- YCu2GeSi (space group I4mm, tetragonal): HSE06 N(E) within ~0.2 eV of E_F 0.165 states/eV per atom, Hill shear modulus 65.36 GPa, Young's modulus (Voigt–Reuss–Hill average) 163.6 GPa, elastic tensor component C11 186.8 GPa, elastic tensor component C12 57.82 GPa, elastic tensor component C13 78.33 GPa
- TaZnGaGe (space group I-4m2, tetragonal): PBEsol basal-plane ρλ 14.02 10⁻¹⁶ Ω m², c-axis resistivity–mean free path product 24.05 10⁻¹⁶ Ω m², ν_VRH 0.272, polycrystalline longitudinal sound velocity 4.816 km s⁻¹, shear sound speed (polycrystalline) 2.694 km s⁻¹, Debye temperature Θ_D from the average sound velocity 359.5 K
- Ru3Rh2Pt (space group P3m1, trigonal): LDA formation energy from the elements 0.0 eV atom⁻¹
- ordered HfTe0.5Se0.5 (space group Pc, monoclinic): MS-B86bl formation energy referenced to the I41md phases of HfSe and HfTe 59.51 meV per atom
- MnSi4 (space group I4/mmm, tetragonal): HSE12 (remark: doubtful) cell volume per atom 15 Å³/atom
- PbZn3Se2Te2 (space group Amm2, orthorhombic): r2SCAN (remark: without LO-TO splitting) ω_max(Γ) 213 1/cm
- In2Ga2BAs5 (space group I-4m2), +1.5% uniaxial strain along [110]: GFN1-xTB (tight binding) cell volume per atom 22 Å³/atom
- CSi7 (space group Pmm2, orthorhombic): PBEsol calculated band gap 0.0 eV
- CaIrGaSi (space group R3m, rhombohedral), cell parameters taken from CaIrGaAl: optB88-vdW N(E) within ~0.2 eV of E_F 0.458 states/eV per atom, mean magnitude of the group velocity on the Fermi surface 6.344 10⁵ m/s
- ZnTe (space group F-43m): WC calculated band gap 1.2 eV; vs measured: band gap = 2.26 eV (bulk)
- Ir4As4Se3S (space group R3, rhombohedral): WC conduction-band effective mass 0.66 m₀
- SrZrSi2O7 (space group C2, monoclinic): SevenNet-l3i5 (machine-learned potential) lowest zone-centre optic mode frequency (negative when imaginary) 51.65 1/cm
- HfCu2 (space group P6/mmm, hexagonal): HSE06 N(E) within ~0.2 eV of E_F 0.336 states/eV per atom, mean magnitude of the group velocity on the Fermi surface 5.647 10⁵ m/s
- Cu2GaBTe4 (space group I-4, tetragonal), -0.5% strain applied along the [100] axis: r2SCAN (remark: without LO-TO splitting) ω_max(Γ) 482 1/cm
- ordered Sn0.875Si0.125 (space group I-42m, tetragonal): SCAN+rVV10 cell volume per atom 26 Å³/atom
- Ca2ScTaO6 (space group I4/m, tetragonal): r2SCAN lowest zone-centre optic mode frequency (negative when imaginary) -151.8 1/cm, average high-frequency dielectric constant 4.322, long-wavelength refractive index n_∞ averaged over polarisation directions 2.079, birefringence n_∥ − n_⊥ relative to the optic axis 0.032